Computed values

At the GFN1-xTB (tight binding) level, HfSi4C5 [P3m1, no. 156] (remark: without LO-TO splitting) shows a highest-frequency Γ mode without LO–TO splitting of 852 cm^-1.